| formula | symmetry | system | theory | net magnetic moment μ [μB/atom] |
|---|---|---|---|---|
| IrCoIn2 | P4/mmm | - | TASK | 0.23 |
| Ni-Zn compound Ni8Zn | I4/mmm, #139 | - | SOGGA | 0.40 |
| zirconium titanium vanadium sulfide (Zr2TiVS8) | P-3m1, #164 | - | rev-vdW-DF2 | 0.08 |
| magnesium vanadium oxide (Mg4VO5) | I4/m, #87 | ↑↑↓ spin order | WC+U | 0.10 |